Formula, Space group, Functional, Theoretical minimum vertical gap between the valence and conduction bands [eV]
Sr3SiO5, I4/mcm, HSE06 hybrid DFT, 5.59